First-principles data

PET-MAD-S 1.6+D3(BJ) (machine-learned potential) run on RbLaMo2O8 (space group #126), point defect Ca_Rb, sublattice concentration 1/4 finished: substitution energy = -2.06 eV
PBEsol run on manganese disilicide (MnSi2), (001)-cut slab, ≈15 Å thick, Si → Au substitution at the outermost Si sites finished: mean distance to the nearest neighbour = 2.445 Å, height between the outermost atoms = 14.18 Å, distance from a replaced site to the nearest atom of the rest of the film = 2.688 Å